Simulation summary

DFT-LDA predicts that As<sub>2</sub>NiRhSe<sub>6</sub> (space group C2, #5) has a volume of 21.2 Å³/atom.